Relaxed structures from a DFT study of Sn on Al's site at the threading mixed (a+c) dislocation in AlN (P63mc)

They can include metastable forms and reference structures, such as a clean host or a free molecule. Learned potentials proposed many of the starting structures, and made any amorphous part.

The defect in the dipole's cell (Al335N336Sn, charge -1), relaxed in r2SCAN:
672
Lattice="18.421 -18.8895 1.8583 18.7425 18.8895 -2.6399 0 0 9.9566" pbc="T T T"
N 16.73 11.737 -1.457
N 22.907 11.653 -1.531
Al 27.489 7.229 -1.396
N 19.849 11.696 -1.406
Al 25.942 9.85 -1.258
N 21.6 14.374 -1.251
Al 13.494 9.956 -1.184
N 18.549 14.42 -1.19
N 15.489 14.462 -1.197
Al 24.437 7.204 -1.074
Al 26.071 4.572 -1.041
Al 15.109 7.213 -1.011
Al 22.88 9.87 -0.989
Al 24.472 12.518 -1.003
Al 18.259 7.219 -0.886
Al 21.368 7.202 -0.908
Al 16.659 9.923 -0.938
Al 19.791 9.896 -0.881
Al 15.166 12.645 -0.887
N 20.427 17.102 -0.934
N 17.351 17.167 -0.892
Al 27.887 2.013 -0.773
Al 16.832 4.522 -0.806
Al 19.956 4.522 -0.775
Al 23.036 4.518 -0.845
Al 18.317 12.602 -0.764
Al 21.42 12.569 -0.8
Al 24.84 1.844 -0.688
Al 34.541 1.054 -0.58
Al 31.398 1.273 -0.643
Al 18.675 1.824 -0.588
Al 21.761 1.82 -0.616
Al 29.608 -0.529 -0.539
Al 17.053 15.34 -0.501
Al 20.12 15.288 -0.532
Al 26.658 -0.819 -0.43
N 31.877 4.689 -0.269
Al 18.939 18.018 -0.226
Al 9.449 0.454 -0.07
Al 33.418 3.725 -0.059
Al 28.589 -3.5 0.007
N 7.098 4.406 -0.017
Al 6.567 0.778 0.066
Al 3.515 0.87 0.085
Al 13.179 -3.682 0.24
N 8.829 7.08 0.281
Al 30.327 -6.143 0.417
Al 5.436 3.535 0.395
N 28.988 4.632 0.35
N 10.392 9.879 0.399
N 10.378 4.263 0.471
N 27.442 7.244 0.484
N 8.731 -4.673 0.646
Al 8.626 3.431 0.6
N 11.965 7.108 0.63
N 25.902 9.877 0.627
Al 11.769 -6.377 0.719
Al 7.192 6.199 0.69
N 13.52 9.939 0.734
N 7.181 -7.282 0.805
Al 30.562 3.864 0.766
N 26.057 4.552 0.841
N 24.417 7.207 0.813
Al 29.02 6.391 0.907
N 15.127 7.197 0.902
N 22.856 9.887 0.903
N 24.421 12.558 0.884
Al 10.258 -9.026 0.99
Al 10.282 -3.877 1.013
N 32.727 -1.478 1.023
N 13.678 4.412 0.953
N 23.043 4.507 1.047
Al 10.364 6.121 1.025
N 18.27 7.215 1.018
N 21.367 7.202 0.988
N 16.668 9.933 0.972
N 19.784 9.907 1.019
N 15.158 12.668 1.018
Al 32.439 -3.331 1.062
N 27.932 1.942 1.113
N 16.852 4.501 1.102
N 19.971 4.51 1.126
Al 27.474 8.999 1.054
N 18.294 12.625 1.14
N 21.383 12.598 1.096
Al 8.751 -6.42 1.216
N 5.845 -4.582 1.184
N 24.861 1.821 1.211
Al 11.933 8.973 1.16
N 29.581 -0.563 1.341
N 34.529 1.072 1.324
N 31.413 1.406 1.256
N 12.502 1.613 1.324
N 15.603 1.767 1.307
N 18.695 1.806 1.314
N 21.781 1.805 1.285
Al 25.985 6.339 1.317
Al 13.506 11.788 1.318
Al 27.629 3.734 1.4
Al 13.556 6.264 1.403
Al 15.072 9.034 1.449
Al 24.412 8.98 1.382
N 20.046 15.326 1.365
N 16.939 15.37 1.39
N 7.809 -1.973 1.509
N 20.507 -0.903 1.514
N 23.585 -0.898 1.487
N 26.655 -0.843 1.463
Al 12.159 3.444 1.531
Al 22.928 6.304 1.547
N 4.751 -1.838 1.627
N 11.321 -1.334 1.634
N 14.348 -0.993 1.633
N 17.428 -0.914 1.56
Al 24.614 3.629 1.636
Al 16.711 6.323 1.591
Al 19.837 6.316 1.634
Al 18.219 9.022 1.589
Al 21.333 8.991 1.563
Al 16.688 11.74 1.627
Al 22.917 11.65 1.558
N 22.33 -14.39 1.719
N 19.221 -14.328 1.746
Al 7.401 -3.754 1.744
N 19.224 -3.61 1.74
N 22.309 -3.615 1.702
N 25.42 -3.594 1.734
Al 34.324 -0.758 1.705
Al 15.319 3.589 1.709
Al 21.546 3.613 1.745
Al 19.833 11.691 1.673
Al 15.236 14.485 1.749
N 18.878 18.059 1.671
Al 31.337 -0.517 1.813
N 9.42 0.485 1.793
Al 18.447 3.619 1.768
N 33.391 3.798 1.81
Al 21.563 14.357 1.832
N 16.161 -14.258 1.913
N 20.932 -11.686 1.874
N 24.075 -11.745 1.92
N 22.538 -9.025 1.917
N 20.922 -6.317 1.858
N 24.04 -6.328 1.875
N 16.165 -3.631 1.86
N 28.598 -3.493 1.902
Al 23.363 0.917 1.918
Al 26.463 0.984 1.856
Al 29.559 1.331 1.904
Al 18.467 14.397 1.876
Al 18.866 -17.964 1.983
N 17.836 -11.641 1.985
N 19.423 -8.991 1.956
N 25.678 -9.045 2.02
N 17.834 -6.306 1.957
N 27.185 -6.287 2.015
Al 4.422 -3.646 2.006
N 6.573 0.816 1.955
Al 14.126 0.838 2.005
N 3.529 0.897 1.983
Al 17.192 0.903 1.982
Al 20.274 0.91 1.961
N 16.34 -8.977 2.138
N 13.152 -3.758 2.105
Al 25.176 -1.769 2.148
Al 28.281 -1.655 2.139
Al 33.038 2.016 2.064
Al 20.383 17.078 2.139
Al 20.741 -15.293 2.232
N 14.775 -6.341 2.189
Al 19.006 -1.799 2.195
Al 22.085 -1.799 2.157
Al 11.179 0.524 2.177
Al 17.302 17.131 2.182
Al 17.679 -15.236 2.326
N 14.77 -11.602 2.266
N 30.393 -6.196 2.328
Al 15.941 -1.821 2.278
Al 9.492 -1.482 2.339
Al 6.36 -1.019 2.294
N 5.456 3.567 2.302
Al 22.472 -12.62 2.425
Al 17.729 -4.504 2.447
Al 20.791 -4.507 2.357
Al 23.895 -4.503 2.355
Al 12.899 -1.969 2.398
Al 3.268 -0.923 2.364
Al 19.376 -12.575 2.463
Al 20.977 -9.903 2.507
Al 24.095 -9.938 2.535
N 13.266 -8.974 2.461
Al 19.395 -7.2 2.517
Al 22.491 -7.216 2.471
Al 27.047 -4.438 2.453
N 8.641 3.435 2.492
N 30.426 3.73 2.536
Al 17.898 -9.877 2.625
Al 25.626 -7.209 2.552
N 11.717 -6.345 2.598
N 7.212 6.209 2.598
Al 16.32 -12.529 2.662
N 11.726 -11.599 2.687
Al 27.235 -9.963 2.713
Al 16.341 -7.202 2.696
Al 14.716 -4.552 2.656
Al 8.201 1.594 2.654
Al 5.122 1.74 2.67
Al 2.043 1.803 2.686
Al 28.781 -7.145 2.772
N 10.153 -3.663 2.783
Al 31.966 4.618 2.844
N 28.959 6.361 2.787
N 8.822 8.892 2.769
Al 14.84 -9.853 2.894
N 10.207 -8.999 2.871
Al 30.336 -4.355 2.93
N 10.417 6.115 2.948
N 27.427 8.976 2.938
Al 13.297 -7.211 3.02
N 32.143 -3.458 2.953
Al 7.098 4.368 3.046
Al 13.298 -12.479 3.065
N 8.694 -6.365 3.095
Al 11.709 -4.558 3.113
N 11.97 8.949 3.079
N 25.931 6.309 3.203
N 13.536 11.801 3.23
Al 11.789 -9.858 3.282
N 27.529 3.667 3.266
N 13.587 6.243 3.313
Al 8.795 7.067 3.342
N 24.375 8.965 3.271
N 12.143 3.449 3.424
N 22.889 6.282 3.441
N 15.095 9.03 3.359
N 22.904 11.655 3.448
Al 10.267 -7.253 3.463
N 24.549 3.593 3.528
Al 29.097 4.613 3.471
N 16.71 6.308 3.496
N 19.813 6.301 3.534
N 18.218 9.025 3.492
N 21.316 8.985 3.459
Al 10.346 9.862 3.469
N 16.702 11.777 3.536
N 7.296 -3.667 3.61
N 34.237 -0.765 3.587
N 15.3 3.565 3.615
N 21.498 3.584 3.644
Al 10.417 4.293 3.555
Al 27.489 7.229 3.583
N 19.84 11.703 3.573
N 31.305 -0.555 3.684
N 18.414 3.594 3.672
Al 11.948 7.126 3.692
Al 25.941 9.85 3.721
N 21.589 14.377 3.724
N 15.329 14.602 3.718
Al 8.847 -4.63 3.765
N 23.309 0.883 3.819
N 26.41 0.951 3.757
N 29.519 1.285 3.792
Al 13.491 9.965 3.798
N 18.519 14.428 3.773
N 18.875 -17.938 3.886
Al 7.226 -7.264 3.903
N 4.346 -3.599 3.896
N 14.1 0.802 3.9
N 17.155 0.868 3.881
N 20.227 0.877 3.861
N 33.019 2.047 3.941
Al 26.069 4.572 3.937
Al 24.436 7.205 3.904
N 28.21 -1.689 4.034
Al 13.654 4.459 4.014
Al 15.108 7.218 3.966
Al 16.646 9.945 4.038
Al 22.878 9.871 3.989
Al 24.47 12.518 3.974
N 20.418 17.107 4.039
N 20.754 -15.269 4.134
N 18.959 -1.833 4.094
N 22.034 -1.831 4.058
N 25.12 -1.8 4.05
Al 32.628 -1.701 4.081
N 11.159 0.552 4.051
Al 23.034 4.52 4.132
Al 18.255 7.226 4.091
Al 21.367 7.204 4.07
Al 19.788 9.9 4.096
Al 15.126 12.73 4.07
N 17.344 17.188 4.084
N 17.678 -15.211 4.219
N 15.897 -1.861 4.174
N 9.434 -1.378 4.239
N 6.3 -0.964 4.196
Al 27.886 2.011 4.199
Al 16.831 4.524 4.172
Al 19.954 4.524 4.203
Al 18.311 12.613 4.217
Al 21.417 12.571 4.177
N 22.479 -12.601 4.327
Al 5.849 -4.602 4.283
N 17.679 -4.535 4.339
N 20.744 -4.533 4.255
N 23.834 -4.532 4.257
N 26.921 -4.483 4.343
N 12.879 -2.025 4.276
N 3.208 -0.876 4.262
Al 31.389 1.232 4.326
Al 24.834 1.848 4.289
N 19.371 -12.558 4.358
N 20.964 -9.9 4.405
N 24.094 -9.941 4.442
N 19.363 -7.212 4.412
N 22.467 -7.23 4.373
Al 34.488 0.991 4.374
Al 12.503 1.682 4.394
Al 15.587 1.799 4.381
Al 18.673 1.826 4.39
Al 21.757 1.822 4.363
Al 20.111 15.292 4.44
N 16.302 -12.507 4.548
N 17.872 -9.872 4.517
N 25.607 -7.236 4.461
N 14.651 -4.589 4.539
Al 26.623 -0.808 4.543
Al 29.564 -0.537 4.456
N 8.149 1.658 4.545
Al 17.035 15.359 4.451
Al 17.393 -17.019 4.617
N 16.294 -7.216 4.584
Al 7.752 -2.046 4.609
Al 17.412 -0.889 4.638
Al 20.485 -0.885 4.592
Al 23.559 -0.878 4.566
N 1.996 1.845 4.585
N 5.08 1.787 4.568
N 28.746 -7.246 4.679
N 29.923 -4.533 4.67
Al 4.712 -1.868 4.704
Al 11.292 -1.212 4.729
Al 14.335 -0.949 4.709
N 31.88 4.675 4.709
Al 19.253 -14.367 4.83
Al 22.348 -14.42 4.794
N 14.8 -9.859 4.779
Al 19.208 -3.593 4.82
Al 22.277 -3.6 4.779
Al 25.355 -3.575 4.809
Al 18.94 18.024 4.759
N 13.255 -12.491 4.941
N 13.238 -7.239 4.904
Al 20.914 -6.306 4.936
Al 24.019 -6.314 4.946
Al 16.164 -3.605 4.947
Al 28.449 -3.508 4.893
Al 9.447 0.454 4.909
Al 33.417 3.699 4.915
Al 16.217 -14.304 5.005
Al 24.068 -11.757 4.989
Al 20.945 -11.7 4.953
Al 19.435 -8.99 5.038
Al 22.532 -9.023 4.992
Al 17.839 -6.294 5.041
N 11.623 -4.638 4.98
Al 6.561 0.778 5.044
N 7.095 4.404 4.961
Al 17.871 -11.657 5.072
Al 25.658 -9.044 5.086
Al 27.152 -6.267 5.07
Al 3.505 0.868 5.063
N 11.741 -9.88 5.163
Al 16.368 -8.977 5.228
Al 13.178 -3.682 5.218
N 10.209 -7.284 5.342
Al 14.796 -6.322 5.284
N 29 4.623 5.332
N 8.825 7.072 5.259
Al 14.826 -11.626 5.361
Al 30.251 -6.215 5.362
Al 5.432 3.533 5.373
N 10.378 4.261 5.449
N 10.374 9.858 5.385
N 27.446 7.24 5.463
Al 13.311 -8.988 5.556
N 8.729 -4.672 5.625
Al 8.624 3.431 5.578
N 11.966 7.107 5.609
N 25.905 9.874 5.605
Al 11.769 -6.377 5.698
Al 30.572 3.832 5.745
Al 7.188 6.195 5.669
N 13.528 9.944 5.716
Al 11.787 -11.628 5.786
N 7.18 -7.281 5.783
N 26.057 4.554 5.818
N 24.418 7.206 5.791
N 13.678 4.412 5.931
Al 29.026 6.384 5.884
N 15.128 7.197 5.88
N 16.667 9.936 5.945
N 22.858 9.884 5.881
N 24.426 12.556 5.862
Al 10.258 -9.026 5.968
Al 10.282 -3.878 5.991
N 32.7 -1.507 5.999
N 23.042 4.508 6.025
Al 10.364 6.12 6.003
N 18.269 7.215 5.995
N 21.367 7.201 5.966
Al 27.477 8.996 6.032
N 19.787 9.903 5.996
N 15.178 12.735 5.988
N 27.928 1.945 6.087
N 16.852 4.501 6.08
N 19.971 4.51 6.103
Al 11.935 8.973 6.136
N 18.315 12.625 6.121
N 21.393 12.595 6.074
Al 8.75 -6.421 6.195
N 5.841 -4.58 6.162
N 31.4 1.428 6.218
N 24.854 1.827 6.188
N 29.559 -0.546 6.336
N 34.512 1.089 6.272
N 12.502 1.613 6.302
N 15.602 1.767 6.285
N 18.693 1.806 6.292
N 21.777 1.806 6.263
Al 25.986 6.339 6.295
Al 13.519 11.798 6.296
N 20.107 15.33 6.337
N 17.115 15.386 6.347
N 26.619 -0.82 6.437
Al 27.629 3.735 6.374
Al 13.557 6.263 6.381
Al 15.075 9.032 6.427
Al 24.414 8.979 6.36
N 17.339 -16.988 6.509
N 7.807 -1.973 6.487
N 17.426 -0.914 6.538
N 20.502 -0.903 6.493
N 23.572 -0.896 6.466
Al 12.159 3.444 6.509
Al 22.929 6.304 6.525
Al 21.336 8.988 6.541
Al 22.924 11.646 6.536
Al 32.529 -3.238 6.641
N 4.747 -1.836 6.603
N 11.32 -1.334 6.612
N 14.347 -0.993 6.611
Al 24.613 3.632 6.615
Al 16.712 6.322 6.569
Al 19.837 6.316 6.612
Al 18.221 9.021 6.565
Al 16.698 11.738 6.588
N 22.325 -14.393 6.697
N 19.212 -14.337 6.724
Al 7.4 -3.753 6.721
N 19.218 -3.61 6.719
N 22.291 -3.615 6.682
N 25.369 -3.593 6.716
Al 34.323 -0.732 6.668
Al 15.319 3.589 6.687
Al 18.446 3.619 6.746
Al 21.545 3.614 6.723
Al 19.845 11.681 6.652
N 18.925 18.072 6.654
N 20.918 -6.319 6.837
N 16.163 -3.631 6.839
N 28.37 -3.431 6.778
Al 31.325 -0.504 6.779
N 9.42 0.485 6.772
Al 26.454 0.999 6.836
N 33.39 3.799 6.788
Al 21.599 14.352 6.81
N 16.155 -14.269 6.889
N 20.928 -11.69 6.853
N 24.072 -11.748 6.898
N 19.421 -8.994 6.935
N 22.534 -9.028 6.896
N 17.832 -6.307 6.936
N 24.03 -6.329 6.854
N 6.571 0.817 6.933
Al 20.272 0.91 6.939
Al 23.359 0.919 6.897
Al 29.554 1.348 6.892
Al 18.564 14.393 6.862
Al 15.53 14.498 6.877
Al 18.847 -17.974 6.963
N 17.834 -11.645 6.963
N 25.674 -9.05 6.998
N 27.168 -6.284 6.991
Al 4.418 -3.645 6.981
Al 14.126 0.838 6.984
N 3.526 0.899 6.96
Al 17.191 0.903 6.961
N 16.339 -8.979 7.117
N 13.152 -3.758 7.084
Al 22.077 -1.799 7.137
Al 25.159 -1.766 7.129
Al 28.227 -1.616 7.104
Al 33.036 2.019 7.051
Al 20.413 17.078 7.12
Al 20.735 -15.297 7.21
N 14.77 -11.607 7.245
N 14.775 -6.341 7.168
Al 19.002 -1.799 7.174
Al 11.179 0.524 7.155
Al 17.354 17.148 7.153
Al 17.667 -15.254 7.3
N 30.337 -6.321 7.289
Al 20.782 -4.509 7.337
Al 23.868 -4.506 7.338
Al 15.94 -1.821 7.257
Al 9.492 -1.482 7.317
Al 6.359 -1.018 7.271
Al 3.266 -0.922 7.341
N 5.455 3.569 7.28
Al 19.372 -12.581 7.441
Al 22.469 -12.622 7.403
N 13.267 -8.976 7.44
Al 22.485 -7.22 7.449
Al 17.726 -4.505 7.426
Al 26.973 -4.439 7.438
Al 12.899 -1.969 7.376
Al 20.974 -9.907 7.485
Al 24.091 -9.941 7.513
Al 19.393 -7.202 7.496
Al 25.615 -7.214 7.523
Sn 30.318 -4.176 7.546
N 8.64 3.437 7.469
N 30.427 3.726 7.52
Al 16.318 -12.537 7.64
Al 17.896 -9.88 7.604
N 11.719 -6.346 7.576
Al 14.715 -4.552 7.634
Al 8.2 1.596 7.633
Al 5.121 1.742 7.648
N 7.215 6.214 7.578
N 11.729 -11.603 7.665
Al 27.225 -9.976 7.696
Al 16.34 -7.204 7.674
Al 2.042 1.806 7.664
N 10.209 -9.002 7.849
Al 28.744 -7.182 7.764
N 10.156 -3.664 7.76
Al 31.964 4.622 7.821
N 28.959 6.36 7.765
Al 14.84 -9.857 7.872
N 10.417 6.118 7.925
N 27.427 8.976 7.915
Al 13.298 -12.49 8.041
Al 13.297 -7.213 7.999
Al 7.099 4.371 8.025
N 8.697 -6.367 8.073
Al 11.711 -4.559 8.091
N 11.973 8.954 8.052
N 27.528 3.665 8.241
N 25.932 6.308 8.182
N 24.377 8.964 8.249
N 13.562 11.794 8.209
Al 11.79 -9.862 8.26
N 13.587 6.243 8.292
Al 8.8 7.076 8.322
N 15.1 9.023 8.338
Al 10.269 -7.256 8.441
N 12.143 3.449 8.402
Al 29.094 4.614 8.446
N 22.89 6.28 8.42
N 21.32 8.982 8.437
Al 10.363 9.889 8.448
N 32.736 -3.133 8.464
N 24.551 3.59 8.507
Al 10.417 4.295 8.533
N 16.712 6.305 8.475
N 19.816 6.297 8.512
N 18.227 9.013 8.469
N 7.305 -3.667 8.586
N 34.373 -0.627 8.552
N 31.359 -0.489 8.643
N 15.3 3.565 8.594
N 21.5 3.582 8.623
Al 8.853 -4.631 8.742
N 26.419 0.946 8.74
N 18.415 3.593 8.65
Al 11.947 7.129 8.669
N 20.231 0.877 8.84
N 23.315 0.881 8.798
N 29.525 1.301 8.78
N 18.869 -17.934 8.864
Al 7.23 -7.267 8.88
N 4.368 -3.599 8.871
N 14.101 0.802 8.879
N 17.157 0.868 8.86
N 33.039 2.075 8.937
N 22.046 -1.831 9.038
N 25.145 -1.801 9.032
N 28.259 -1.697 9.011
N 11.161 0.552 9.029
Al 13.654 4.459 8.992
N 20.752 -15.267 9.111
N 18.963 -1.833 9.073
Al 32.806 -1.461 9.104
N 17.675 -15.208 9.192
N 20.756 -4.531 9.235
N 23.868 -4.528 9.243
N 15.899 -1.861 9.153
N 9.438 -1.379 9.218
N 6.309 -0.963 9.173
N 3.228 -0.873 9.24
N 19.371 -12.557 9.336
N 22.48 -12.599 9.305
Al 5.863 -4.604 9.26
N 17.683 -4.534 9.318
N 12.881 -2.025 9.254
N 20.966 -9.898 9.384
N 24.098 -9.936 9.42
N 19.365 -7.21 9.391
N 22.473 -7.227 9.352
N 25.622 -7.227 9.437
N 27.031 -4.465 9.353
Al 12.504 1.683 9.372
Al 15.588 1.799 9.36
N 16.302 -12.506 9.525
N 17.873 -9.871 9.495
N 14.652 -4.588 9.517
Al 23.574 -0.88 9.545
N 8.153 1.659 9.523
N 5.087 1.789 9.546
Al 17.385 -17.016 9.589
N 27.251 -9.981 9.611
N 16.295 -7.216 9.562
Al 7.758 -2.047 9.587
Al 17.415 -0.89 9.616
Al 20.492 -0.886 9.571
N 2.011 1.852 9.563
N 28.787 -7.185 9.679
N 30.231 -4.362 9.711
Al 4.726 -1.869 9.682
Al 11.294 -1.212 9.708
Al 14.336 -0.949 9.687
Al 19.251 -14.366 9.806
Al 22.348 -14.418 9.772
N 14.8 -9.858 9.757
Al 19.214 -3.593 9.799
Al 22.295 -3.6 9.759
Al 25.406 -3.572 9.792
N 13.254 -12.49 9.918
Al 20.945 -11.699 9.931
N 13.239 -7.238 9.882
Al 20.918 -6.305 9.915
Al 24.027 -6.313 9.927
Al 16.166 -3.605 9.925
Al 16.216 -14.303 9.983
Al 24.069 -11.754 9.968
Al 17.871 -11.657 10.05
Al 19.436 -8.99 10.016
Al 22.534 -9.021 9.971
Al 17.841 -6.294 10.02
N 11.624 -4.638 9.958
N 11.742 -9.88 10.141
Al 25.661 -9.038 10.068
Al 27.164 -6.265 10.065
Al 16.368 -8.976 10.206
Al 14.826 -11.625 10.338
N 10.209 -7.285 10.32
Al 14.797 -6.321 10.263
Al 13.311 -8.987 10.534
Al 11.787 -11.628 10.764
N 17.373 -16.952 11.488
